Calculated properties

When AuIrLa2 (P2_1/m, no. 11) is calculated with r²SCAN, the Bader partial charge averaged over La sites is 1.44 e, the Bader partial charge averaged over Ir sites is -1.66 e and the Bader partial charge averaged over Au sites is -1.21 e.
We ran r²SCAN on SnPtNb14 (Cmmm, no. 65) and found that its 11 component of the elastic stiffness tensor in Voigt notation is 248 GPa, its 12 component of the elastic stiffness tensor in Voigt notation is 150 GPa, its 13 component of the elastic stiffness tensor in Voigt notation is 139 GPa, its 22 component of the elastic stiffness tensor in Voigt notation is 246 GPa, its 23 component of the elastic stiffness tensor in Voigt notation is 149 GPa and its 33 component of the elastic stiffness tensor in Voigt notation is 264 GPa.
When GaLaSe2 (P2_1/m, no. 11) is calculated with r2SCAN+rVV10 shifted to the HSE06 gap, the refractive index n for 589 nm light polarised at 9° to the c axis is 3.94, the n(589 nm) nearly ⊥ bc is 4.44 and the refractive index along the b axis at 589 nm is 4.79.
When MnTe2 (P-3m1, no. 164) is calculated with r2SCAN+rVV10 (remark: metallic, and in good metals electrons carry most of the heat), the B/G is 2.48, the longitudinal wave velocity is 2.90 km s⁻¹, the transverse sound velocity is 1.49 km s⁻¹, the mean sound velocity v_m is 1.66 km s⁻¹, the θ_D is 167 K and the minimum lattice thermal conductivity is 0.37 W/m-K.